DFT results

I3Mg3P in Pm
functional: PBEsol+D3(BJ)
mean electronic dielectric constant ε∞: 4.424
n∞ (orientational average): 2.103

Ca4F4SeTe in Cmmm
functional: DFT-HSE06
remark: without LO-TO splitting
highest phonon wavenumber at q = 0 (without LO–TO splitting): 370 1/cm

Al5As6In in P-31m, [1-100] axis strained uniaxially by -1%
functional: DFT-PBEsol
average volume per atom: 18.8 Å³ per atom

Al3O6Sc in P-6m2
functional: rSCAN
theoretical band gap: 3.15 eV